1. ordered Mg0.5Hg0.5Se (No. 8): LDA calculated energy gap 0.46 eV
2. HgMg2S2Te (No. 156): GGA-PBEsol calculated energy gap 0.19 eV
3. ordered Ga0.25Al0.75As0.5Sb0.5 (No. 6): HSE06@PBE calculated energy gap 1.37 eV
4. lithium tin bromide LiSnBr3 (No. 161): GW (G0W0 from r2SCAN) calculated energy gap 4.04 eV
5. thallium zinc fluoride Tl2ZnF4 (No. 139), (001) surface plane, film 6.9 angstroms in thickness: HSE calculated energy gap 5.15 eV
6. hafnium tantalum selenide Hf2TaSe6 (No. 148), sheet, 2 ML: HSE06+D3(BJ) calculated energy gap 0.00 eV
7. In3NP2 (Imm2): r²SCAN calculated energy gap 0.00 eV
8. ordered HgS0.4Se0.6 (No. 8): HSE calculated energy gap 0.00 eV
9. Rh5Sn intermetallic (No. 12), (010) surface plane, film 3.9 angstroms in thickness: r²SCAN calculated energy gap 0.00 eV
10. ruthenium silicide Ru2Si, (010) film, thickness of about 8 Å, with substitution of the outermost Ru by W: GGA-PBEsol calculated energy gap 0.00 eV
11. CsKNa2TeSe (Pm): LAK calculated energy gap 2.53 eV
12. Ag2Hg6BiSbO12 (R-3): r2SCAN+D3(BJ) calculated energy gap 0.64 eV
13. SrCaMgAsSb (Cmc21), (100) surface, 6.7 Å film: GGA-PBEsol calculated energy gap 0.27 eV
14. YIr3 intermetallic (No. 12): HSE calculated energy gap 0.00 eV; vs observed: YIr3 (R-3m): band gap 0 eV (a metal, no gap)
15. Zr2IrPtCu2Al2 (No. 115): HISS calculated energy gap 0.00 eV
16. ordered Zr0.25Ti0.75SiO4 (No. 5): HSE calculated energy gap 4.07 eV
17. calcium palladium arsenide Ca2Pd6As3 (No. 189): HSE calculated energy gap 0.00 eV
18. TaWS3Se (No. 6), sheet, 2 ML: LDA calculated energy gap 0.00 eV
19. Cd2Nb2O7 (C2/m): DD-r2SCANH calculated energy gap 5.77 eV
20. Pt2Sn intermetallic (No. 139), (100) surface plane, film 9.8 angstroms in thickness: HSEsol calculated energy gap 0.00 eV
21. TiMnRhCo intermetallic (No. 216), (110) surface plane, film 8.4 angstroms in thickness: AM05 (remark: doubtful) calculated energy gap 0.00 eV
22. europium vanadium oxide EuVO4, (001) film, thickness of about 11 Å, with substitution of the outermost O by Se: HSEsol (remark: doubtful: the run may have ended in a false, metastable or unconverged electronic or spin state) calculated energy gap 0.00 eV
23. CaGa2Sn intermetallic (No. 62), (001) surface plane, film 11.3 angstroms in thickness: HSE calculated energy gap 0.00 eV
24. InAl2P2As (No. 119), (100) surface plane, film 4.0 angstroms in thickness: BEEF-vdW calculated energy gap 2.10 eV